At the HSE06 at r2SCAN's lattice level, an aluminum-for-silicon substitution next to the carbon self-interstitial in 4H-SiC (4H structure, net charge 0, Cs-symmetric geometry) shows a C–C bond length at the defect of 1.281 Å.